When Ag$_5$Ba$_2$BiS$_3$Se$_3$ (No. 8) is calculated with optB86b-vdW (remark: doubtful: it includes the strain energy of another functional's geometry), the energy of mixing ΔE$_{mix}$ (reference states: Ba$_2$Ag$_5$BiS$_6$ and Ba$_2$Ag$_5$BiSe$_6$, both in space group C2/m) is 7.471 meV atom⁻¹.